Simulation summary

Crystal & System & Method & Remark & Result \\
\hline
amorphous gallium-zinc oxide (2:1 Ga:Zn) & Zn atom (bonded to 4 O; 2.99 Å from the defect) at an O vacancy (charge +2; the missing O was bonded to 2 Ga and 1 Zn; nearest metals Zn at 1.8 Å, Ga at 2.1 Å, Ga at 2.6 Å, Zn at 3.0 Å and Ga at 3.3 Å) & HSE06 on r2SCAN geometries & such values missed their lab check; a learned potential made the glass; the sign means little, as η is near 1 & ⁶⁷Zn NMR quadrupolar coupling parameter C_Q -20.5 MHz \\
amorphous gallium-zinc oxide (1:1 Ga:Zn) & Zn atom (bonded to 4 O at 1.93 to 1.97 Å), defect-free quenched configuration #6 & LAK on r2SCAN geometries & such values missed their lab check; a learned potential made the glass & ⁶⁷Zn NMR quadrupolar coupling parameter C_Q 26.7 MHz \\
amorphous In-Ga-Zn oxide (In:Ga:Zn = 1:3:2) & Zn atom (bonded to 4 O; 2.63 Å from the defect) at interstitial H (charge +1; as a hydroxyl; nearest metals Zn at 2.2 Å, Zn at 2.4 Å, In at 2.6 Å, Zn at 2.6 Å and Ga at 2.9 Å) & HSE06 on r2SCAN geometries & such values missed their lab check; a learned potential made the glass & ⁶⁷Zn NMR quadrupolar coupling parameter C_Q 35.6 MHz \\
amorphous gallium-zinc oxide (1:2 Ga:Zn) & Zn atom (bonded to 3 O; to 4 O without the defect; 2.41 Å from the defect) at an O vacancy (charge +2; the missing O was bonded to 1 Ga and 2 Zn; nearest metals Zn at 2.4 Å, Ga at 2.4 Å, Zn at 3.0 Å, Zn at 3.2 Å and Zn at 3.5 Å) & LAK on r2SCAN geometries & such values missed their lab check; a learned potential made the glass & ⁶⁷Zn NMR quadrupolar coupling parameter C_Q 58.3 MHz \\
amorphous In-Zn oxide (In:Zn = 1:5) & Zn atom (bonded to 4 O at 1.94 to 2.04 Å) (the lower in coupling of 2 such), defect-free, quenched sample 3 & r2SCAN with semicore states & such values missed their lab check; a learned potential made the glass & ⁶⁷Zn NMR quadrupolar coupling parameter C_Q 10.4 MHz \\
amorphous gallium-zinc oxide (1:5 Ga:Zn) & Zn atom (bonded to 4 O; 3.29 Å from the defect) at an O vacancy with one H 2.3 Å away (charge -1; as H on metal; the missing O was bonded to 1 Ga and 3 Zn; the metals nearest to the vacant site are Zn at 1.3 Å, Ga at 1.5 Å, Zn at 2.0 Å, Zn at 2.4 Å and Zn at 3.5 Å) & HSE06 on r2SCAN geometries & such values missed their lab check; a learned potential made the glass; metals trap two of the electrons, and in HSE06 such forms are almost never as stable as charge +1 & ⁶⁷Zn NMR quadrupolar coupling parameter C_Q 13.5 MHz \\
amorphous In-Ga-Zn oxide (In:Ga:Zn = 1:1:4) & Zn atom (bonded to 4 O; 3.81 Å from the defect) at an O vacancy (charge 0; the missing O was bonded to 4 Zn; nearest metals Zn at 1.6 Å, Zn at 1.7 Å, Zn at 1.8 Å, Zn at 1.8 Å and Ga at 3.5 Å) & HSE06 on r2SCAN geometries & such values missed their lab check; a learned potential made the glass & ⁶⁷Zn NMR quadrupolar coupling parameter C_Q -31.1 MHz \\
amorphous indium-zinc oxide (1:3 In:Zn) & Zn atom (bonded to 4 O; 3.79 Å from the defect) (the higher in coupling of 2 such) at an O vacancy with one H 3.4 Å away (charge -1; as H on metal; the missing O was bonded to 4 Zn; the metals nearest to the vacant site are In at 1.8 Å, Zn at 1.9 Å, Zn at 1.9 Å, Zn at 2.7 Å and Zn at 3.1 Å) & LAK on r2SCAN geometries & such values missed their lab check; a learned potential made the glass; it may ionize in a larger cell; metals trap two of the electrons, and in HSE06 such forms are almost never as stable as charge +1 & ⁶⁷Zn NMR quadrupolar coupling parameter C_Q -13.2 MHz \\
amorphous indium gallium zinc oxide with an atomic ratio of In:Ga:Zn = 1:1:2 & Zn atom (neighbours O at 1.90, 1.96 and 2.00 Å; H at 1.64 Å; nearest metal Zn at 2.70 Å; 1.64 Å from the defect) at an O vacancy with one H 3.1 Å away (charge -1; as H on metal; the missing O was bonded to 1 In, 1 Ga and 2 Zn; the metals nearest to the vacant site are In at 1.7 Å, In at 2.1 Å, Zn at 2.2 Å, Ga at 2.7 Å and Zn at 3.2 Å) & LAK on r2SCAN geometries & such values missed their lab check; a learned potential made the glass; metals trap two of the electrons, and in HSE06 such forms are almost never as stable as charge +1; includes a lasting rearrangement of the glass & ⁶⁷Zn NMR quadrupolar coupling parameter C_Q -17.3 MHz; electric-field-gradient (EFG) asymmetry η 0.86 \\
amorphous In-Ga-Zn oxide (In:Ga:Zn = 1:3:6) & Zn atom (bonded to 4 O; 2.73 Å from the defect) at interstitial H (charge +1; as a hydroxyl; nearest metals Ga at 2.2 Å, Zn at 2.3 Å, Zn at 2.3 Å, Zn at 2.7 Å and Zn at 2.8 Å) & LAK on r2SCAN geometries & such values missed their lab check; a learned potential made the glass; includes a lasting rearrangement of the glass & ⁶⁷Zn NMR quadrupolar coupling parameter C_Q 24.3 MHz \\
amorphous indium gallium zinc oxide with an atomic ratio of In:Ga:Zn = 3:1:2 & Zn atom (bonded to 4 O; 3.72 Å from the defect) at interstitial H (charge +1; as a hydroxyl; nearest metals Zn at 2.5 Å, In at 2.5 Å, In at 2.8 Å, In at 2.9 Å and Ga at 2.9 Å) & DFT (r2SCAN) & such values missed their lab check; a learned potential made the glass & ⁶⁷Zn NMR quadrupolar coupling parameter C_Q 28.9 MHz; electric-field-gradient (EFG) asymmetry η 0.53 \\
amorphous indium gallium zinc oxide with an atomic ratio of In:Ga:Zn = 4:2:3 & Zn atom (bonded to 5 O; 3.48 Å from the defect) at an O vacancy (charge 0; the missing O was bonded to 1 In, 1 Ga and 1 Zn; nearest metals Ga at 1.7 Å, Zn at 1.9 Å, In at 2.4 Å, Zn at 3.0 Å and Zn at 3.5 Å) & HSE06 on r2SCAN geometries & such values missed their lab check; a learned potential made the glass; the sign means little, as η is near 1 & ⁶⁷Zn NMR quadrupolar coupling parameter C_Q -7.3 MHz \\
amorphous indium-zinc oxide (2:1 In:Zn) & Zn atom (bonded to 4 O at 1.98 to 2.02 Å), defect-free quenched configuration #6 & r2SCAN with semicore states & such values missed their lab check; a learned potential made the glass & ⁶⁷Zn NMR quadrupolar coupling parameter C_Q 21.8 MHz \\
amorphous InGaZnO₄ with a low mass density of 5.53 g cm⁻³ & Zn atom (bonded to 5 O; 2.93 Å from the defect) at interstitial H (charge +1; as a hydroxyl; nearest metals Zn at 2.4 Å, Ga at 2.7 Å, Zn at 2.8 Å, Ga at 2.8 Å and Zn at 2.9 Å) & HSE06 on r2SCAN geometries & such values missed their lab check; a learned potential made the glass & ⁶⁷Zn NMR quadrupolar coupling parameter C_Q -21.0 MHz \\
amorphous indium gallium zinc oxide with an atomic ratio of In:Ga:Zn = 1:2:1 & Zn atom (bonded to 4 O; 3.23 Å from the defect) at interstitial H (charge +1; as a hydroxyl; nearest metals In at 2.6 Å, Zn at 2.7 Å, In at 2.8 Å, Zn at 2.9 Å and In at 3.0 Å) & DFT (r2SCAN) & such values missed their lab check; a learned potential made the glass & ⁶⁷Zn NMR quadrupolar coupling parameter C_Q 32.1 MHz; electric-field-gradient (EFG) asymmetry η 0.76 \\
amorphous indium-zinc oxide (1:2 In:Zn) & Zn atom (bonded to 5 O; 3.88 Å from the defect) at an O vacancy (charge 0; the missing O was bonded to 4 Zn; nearest metals Zn at 1.4 Å, Zn at 1.6 Å, Zn at 1.7 Å, Zn at 2.3 Å and Zn at 3.1 Å) & HSE06 on r2SCAN geometries & such values missed their lab check; a learned potential made the glass & ⁶⁷Zn NMR quadrupolar coupling parameter C_Q -11.0 MHz \\